compound	space group	case	functional	remark	result
the reaction SiH2Br* → SiHBr* + H* on Si-terminated HfSi(210) (axes b < c < a)	-	-	harmonic transition-state theory on RPBE//rev-vdW-DF2	-	log10 of the forward rate constant in s⁻¹ at 200 °C 9.6; log10 of the forward rate constant in s⁻¹ at 300 °C 10.2; log10 of the forward rate constant in s⁻¹ at 400 °C 10.6; log10(k_rev/s⁻¹) at 300 °C, per site at unit coverages 11.7
wurtzite AlN	P6_3mc, no. 186	Cl substituting for N (Cl_N), net spin 1 μB at charge +1 and 0 μB at charge 0, in a metastable form at charge 0	HISS + one-dimensional multiphonon theory with HSE06 coupling	near or past the s-wave limit, so it only shows fast capture; such values missed their lab check badly, and real capture can be far faster	σn(T = 300 K) for direct multiphonon capture of an electron at a defect of charge +1 8.9e-13 cm²
cleavage of the Hf–O bond by HF in water for the Hf(OH)F2-OHf(OH)3 cluster model of HfO2	-	3 further explicit waters, etchant at 1 mol/L, a path on which the metal first binds the new group	LC-ωPBE-D3(BJ)/SMD//B3LYP-D4	this method missed its lab check; the change with temperature is unreliable; the metal has fewer neighbors than in many solids, so may react far more easily than its film; the metal may hold too few waters; ωB97M-V's barriers on metals are below measured ones; forms with a further bridge, which can be much lower, were left out	per-bond log10 TST rate (rate in s⁻¹) for 1 M etchant at T = 80 °C 3.2
alpha-quartz SiO2	P3221	Al on Si's site next to interstitial Na, in its lowest form at each charge	DD-r2SCAN	not checked against measurements	lowest principal value of the force dipole tensor at defect charge q = 0 (positive when it dilates the crystal) 2.7 eV; P2 (q = 0), elastic dipole tensor eigenvalue with P1 ≤ P2 ≤ P3 (positive for expansion) 4.5 eV; P1 in the 0 charge state (elastic dipole principal values ordered P1 ≥ P2 ≥ P3, positive for dilatation of the crystal) 9.5 eV
the product complex of the gas-phase ligand exchange Pt(MeCp)(CH3)3 + Al(C2H5)3 → Pt(C2H5)(MeCp)(CH3)2 + Al(C2H5)2(CH3)	-	singlet	ωB97X-D3(BJ)	-	r(Pt–C) of the scissile bond 4.20 Å; Mayer bond index of the Pt-C bond that the reaction cleaves 0.00; r(Al–C) of the scissile bond 3.25 Å; Mayer bond index of the Al-C bond that the reaction cleaves 0.02; separation of the platinum and carbon atoms between which the reaction forms a bond 2.07 Å; Mayer bond order of the new Pt–C bond made by the reaction 0.97
ordered InAs0.25P0.75	P-43m, no. 215	Pd interstitial (Pd_i), an ordered alloy	r2SCAN+rVV10 with HSE06 band edges	a lower state may be missing	upper limit of the stable charge-state range 1 e; minimum stable charge q_min 0.00 e
amorphous MgAl2O4	-	one Kr atom, at one cell's lowest site, centred 2.31 Å from the nearest atom of the undisturbed glass, closest contact Kr to Mg 2.60 Å	r2SCAN+rVV10	not checked against measurements; a learned potential made the glass; bonds of the glass change	dissolution energy (referenced to the free gas, negative if favorable) 1.16 eV; ZPE correction to E_sol 0.02 eV
otherwise H-covered Si(110)	-	band of the Si-H stretch of SiH bonded to three Si (2 modes per cell) at the reacting site after the step SiH2Cl2(g) → SiH2Cl* + Cl* (at two bonded surface atoms (bare Si and bare Ge)), 1.3 nm² cell	PBEsol	not checked against measurements; the product may have lower forms	integrated IR absorption intensity per cell, polarised along the surface normal 7.6 km/mol
CdTe	F-43m	Na on Cd's site at the Te core of the 30° Shockley partial, Burgers vector 1/6⟨112⟩, line along ⟨110⟩, glide plane (111), lowest core structure found, one defect per 18.5 Å of line	r2SCAN	not checked against measurements; includes the potential of a charged line, which depends on the cell	core-site defect level (+1/-1) above bulk Ev 0.83 eV
4H-SiC (0001) bearing a single OH on each uppermost Si atom	-	ordered monolayer of the aminosilane C12H29NSi (O-H* + R-SiMe2(NMe2) → O-SiMe2R* + HNMe2, R = octyl), 3.05 molecules per nm², 1 per cell	r2SCAN+rVV10 on rev-vdW-DF2 geometries	not checked against measurements; on the hexagonally stacked one of this polytype's two terraces	per-molecule reaction energy ΔEr (from the uncoated surface and gaseous reactant, ΔEr < 0 favorable) -0.73 eV
cubic diamond (C)	-	Na on a lattice site (Na_C), charge -1, spin 1, about C2v symmetry, nucleus: C with 4 C at 1.52 to 1.55 Å, 2.24 Å from the atom with the most spin, mean of 2 alike	HSE06	-	isotropic ¹³C hyperfine coupling constant 22.1 MHz; ¹³C anisotropic hyperfine parameter b (A∥ = a + 2b) 2.45 MHz; spin density integrated over the atom's Voronoi cell 0.040 electrons; s-orbital spin population in the atom's PAW sphere 0.006 electrons; local p-channel spin population (PAW-sphere projection) 0.023 electrons
CHNH2* → CHNH* + H* on θ-CuAl2(101) (Al/Cu-terminated)	-	-	optB88-vdW//rev-vdW-DF2	the same calculation in rev-vdW-DF2 missed its lab check	Ea from the adsorbed reactant 1.06 eV
the reaction H2* → 2 H* on Al/Rh-terminated RhAl(110) precovered with 15.8 Al per nm²	-	1.01 nm² cell	rev-vdW-DF2	the surface itself rearranges	dTS(H–H) of the breaking bond 1.10 Å; abs(ν_imag) at the TS, rigid slab 1224 cm-1; net Bader charge of the adsorbate at the transition state -0.83 e; zero-point energy correction to the forward activation energy -0.03 eV
corundum (Al2O3)	-	C-Ga pair (C_O–Ga_Al), charge 0, C1 symmetry	HSE06 at r2SCAN's lattice	-	C-Ga bond distance at the defect site 1.896 Å
product complex of the gas-phase ligand exchange Ir(acac)(cod) + AlI3 → Ir(cod)I + Al(acac)I2	-	singlet; acac: acetylacetonate, cod: 1,5-cyclooctadiene	ωB97M-V//ωB97X-D3(BJ)	not checked against measurements	298 K enthalpy referenced to the isolated reactants -249.6 kJ/mol
zinc-blende BP	-	N interstitial (N_i), charge -1	HSE06	from a small supercell, whose images affect the defect strongly; rough, as an atom is too loosely held to be harmonic	smallest eigenvalue of the on-site force-constant matrix of N 1.2 eV/Å²; intermediate principal value of the onsite force-constant tensor Φii of the nitrogen atom 11.1 eV/Å²; N self-force constant along the stiffest principal axis 82.1 eV/Å²
pristine p(2×2)-reconstructed Si0.5Ge0.5(100) slab with tilted dimers after Br adsorption at 13.1 per nm²	-	removal of one surface atom as SiBr4(g), 1.23 nm² cell	rev-vdW-DF2//r2SCAN+rVV10	not checked against measurements; a rebuilt layer, which a real surface needn't reach; an upper bound; one random arrangement of the alloy	energy of removal at the most favourable site found, using surface ligands where any are needed 0.35 eV
Al3Ir	P6_3/mmc, no. 194	isolated 1.16 nm thick (0001) slab, 9 atomic layers, both faces Al-terminated and cut 1.32 Å above the next Al/Ir layer	PBEsol on rescaled r2SCAN geometries	-	density of states at the Fermi level 0.232 states/(eV atom)
the reaction RhCl(CO)2* → RhCl(CO)* + CO* on Rh(211) precovered with 7.5 NH per nm²	-	1.07 nm² cell	harmonic transition-state theory on rev-vdW-DF2	this method missed its lab check on clean surfaces' barriers; the layer rearranges into a higher form than its reference, and a lower one may exist; may be too fast, as any rise to the separated fragments isn't counted	log10 γ (reaction probability per gas-phase collision with the surface, no blocking by the layer, 300 °C) 0.0
ferroelectric orthorhombic HfO2	-	W substituting for Hf (W_Hf), charge 0, spin 1, about C1 symmetry, nucleus: O with 1 W at 2.09 Å and 3 Hf at 2.13 to 2.25 Å, 2.09 Å from the atom with the most spin	HSE06	the electron may be partly the host's own	Fermi contact hyperfine coupling a_iso of ¹⁷O 0.98 MHz; anisotropic ¹⁷O hyperfine coupling constant b (A∥ = a + 2b) 2.60 MHz; ¹⁷O quadrupole coupling constant -2.65 MHz; η 0.40; spin density integrated over the atom's Voronoi cell 0.057 electrons; local p-channel spin population (PAW-sphere projection) 0.013 electrons
dissociation of Al(acac)(CH3)* into Al(CH3)* and acac* (acac = acetylacetonate) at Pt(111)	-	acac: acetylacetonate	r2SCAN+rVV10//rev-vdW-DF2	the same calculation in rev-vdW-DF2 missed its lab check; DFT didn't follow the whole path	Ea from the adsorbed reactant 1.51 eV
amorphous Ga-Zn-O with Ga:Zn = 1:1	-	O atom (neighbours Ga at 1.80 Å (which has 4 O), Ga at 1.84 Å (4 O), Zn at 1.96 Å (4 O)), defect-free, quenched sample 5	r2SCAN	not checked against measurements; a learned potential made the glass	initial-state oxygen 1s core-electron binding energy minus its mean value in the film without defects -0.23 eV
amorphous In-Ga-O with In:Ga = 1:5	-	Ga atom (bonded to 4 O; 3.56 Å from the defect) at an O vacancy with one H 3.0 Å away (charge -1; as H on metal; the missing O was bonded to 3 Ga; the metals nearest to the vacant site are Ga at 1.4 Å, Ga at 1.7 Å, Ga at 2.2 Å, Ga at 3.5 Å and Ga at 3.5 Å)	r2SCAN	such values missed their lab check; a learned potential made the glass; metals trap two of the electrons, and in HSE06 such forms are almost never as stable as charge +1; includes a lasting rearrangement of the glass; the sign means little, as η is near 1	⁷¹Ga quadrupolar coupling constant C_Q 13.5 MHz; quadrupole asymmetry parameter η 0.92
third transition state in the aqueous cleavage of the Si-N bond of Si(OSiH3)(NH2)2-NHSiH3 (a cluster model of silicon oxynitride) by HO2⁻ (keeping its O-O bond)	-	3 further explicit waters, etchant at 1 mol/L, associative path; at this point: Si-N breaks	ωB97M-V/SMD//B3LYP-D4	-	bond order (Wiberg) of the Si–N linkage to the departing fragment 0.18; intrinsic atomic orbital partial charge on the central silicon atom 1.77 e; IAO charge q(N) of the leaving atom -1.01 e
Si(OH)2F–OSi(OH)3 + H2O (aqueous Si–O cleavage, SiO2 cluster model)	-	2 further explicit waters, in pure water, associative path	ωB97M-V/SMD//B3LYP-D4	this method missed its lab check; the change with temperature is unreliable	free energy of activation ΔG_act (80 °C, max. rise from reactants or any prior minimum) 70.7 kJ/mol; log10(k_Eyring/s⁻¹) per bond at 80 °C in pure water 2.4; free energy of activation ΔG_act (160 °C, max. rise from reactants or any prior minimum) 87.8 kJ/mol; log10(k_Eyring/s⁻¹) per bond at 160 °C in pure water 2.4
Ti2AlC	P6_3/mmc, no. 194	MAX-phase structure, in shear on (0001) along [2-1-10], other stresses relaxed	r2SCAN	-	stiffness of the softest long-wavelength acoustic mode at a shear strain of 12.2% 32.2 GPa
polar orthorhombic (Pca21) HfO2 with Mg on 6.25% of the cation sites and compensating vacancies on 3.12% of the O sites	-	(111) film at +2% biaxial strain, one quasi-random Hf30Mg2O62 cell, uniform polarization reversal through the tetragonal structure	r2SCAN+rVV10	not checked against measurements; the tetragonal structure is distorted	ferroelectric switching barrier 34.6 meV per formula unit; relative energy of the reversed state (initial state = 0, dopants not redistributed) -3.4 meV per formula unit; spontaneous polarisation along c, taken as half the switched charge 42.3 μC cm⁻²; out-of-plane component of the spontaneous polarization (Ps) 24.0 μC cm⁻²
Y at a Σ = 13 (431)[-111] symmetric tilt GB in body-centred cubic Mo	-	one solute atom per 1.01 nm²	PBEsol	only its sign in r2SCAN was checked against measurements	Rice-Wang change in work of separation per solute atom, solute left in its as-cleaved position (negative if embrittling) -1.06 eV
bare β-Si3N4 (0001) surface	-	N atom (bonded to 2 C and Sn, and to Si of the surface; one of 2 alike) of intact adsorbed Sn(NMe2)4, coverage 0.67 per nm²	r2SCAN+rVV10	the surface is metastable, as it has a lower form	minimum N–C bond length 1.49 Å; maximum N–C bond length 1.50 Å; N–Sn bond length 2.34 Å; nitrogen–silicon bond distance to the surface 1.84 Å; height above the topmost non-hydrogen atom of the adsorbate-free surface 1.4 Å
(V_O + 2F) defect near the interface of SiO2 on the polar surfaces of Al0.25Ga0.75N	-	1.0 Å into the amorphous SiO2 from interface 1, the metal face, (0001), of Al0.25Ga0.75N against SiO2	HSE06	one site in one model; includes a wider rearrangement of the stack; not checked against measurements	energy gained on binding 2 isolated fluorine atoms, Fermi level at the VBM of Al0.25Ga0.75N 6.89 eV; energy to remove 2 F atoms to the free-atom limit, Fermi level at the Al0.25Ga0.75N midgap 10.61 eV
Al3Hf	I4/mmm	free-standing 0.79 nm diameter [110] nanowire, D022 structure, 16 atoms per repeat, as Al12Hf4	PBEsol + non-self-consistent spin-orbit coupling on rescaled r2SCAN geometries	run without spin, though it may be magnetic	broadened density of states at the Fermi level (EF in the band gap) 0.403 states/(eV atom)
2H-MoTe2 (P63/mmc) with Sb on 2.08% of the Te sites (5.4×10²⁰ cm⁻³)	-	bulk layered crystal, periodic array of neutral dopants, at the undoped r2SCAN+rVV10 lattice, no spin-orbit coupling	TASK on r2SCAN+rVV10 geometries	not checked against measurements	energy of the K conduction valley above the CBM, undoped host 0.027 eV; change on doping of the K conduction-band valley energy relative to EC 0.000 eV; depth of the K valence valley below the VBM, undoped host 0.038 eV; shift on doping of the K hole-valley depth below the valence band maximum 0.011 eV